DFT-PBEsol run on ordered AlGaSe2Te0.5S0.5 (No. 1) finished: volume = 28 Å³/atom